- Lu₃GaInN₅ (space group Imm2): r2SCAN+SOC (remark: doubtful: it includes the strain energy of another functional's geometry) formation energy from the elements -1.18 eV/atom
- Y2InGaN4 (space group Amm2): PET-MAD-S 1.6+D3(BJ) (machine-learned potential) formation energy from the elements -0.96 eV/atom
- ordered ZnTe₀.₈₇₅S₀.₁₂₅ (space group P3m1): PET-OMat-S (machine-learned potential) formation energy from the elements -0.50 eV/atom
- Na₂MgZrTe₄ (space group P2/m): PET-OMAD-S (machine-learned potential) formation energy from the elements -0.89 eV/atom
- ZrNbV₂Ge₂ (space group P4mm): DFT-HSE06 formation energy from the elements -0.72 eV/atom
- Li₂ZnSiTe₄ (space group I4̄2m): BLYP+D3(BJ)-ATM formation energy from the elements -0.54 eV/atom
- TaRh₂Zn (space group P4/mmm): optB86b-vdW formation energy from the elements -0.48 eV/atom
- BaYLiAg (space group I4/mmm): SevenNet-l3i5 (machine-learned potential) formation energy from the elements -0.09 eV/atom
- PtZr₂S₃Se₃ (space group P3m1): DFT-HSE06 (remark: doubtful: it includes the strain energy of another functional's geometry) formation energy from the elements -1.23 eV/atom
- SrCo₂Ge₂ (space group I4/mmm): r2SCAN+rVV10 formation energy from the elements -0.38 eV/atom
- silver gallium ditelluride (space group P3m1): r2SCAN+rVV10 formation energy from the elements 0.05 eV/atom [experiment: AgGaTe2 (I-42d): formation enthalpy -140.2 kJ/mol]
- MgZn₃S₂Se₂ (space group R3m): DFT-HSE06 formation energy from the elements -0.81 eV/atom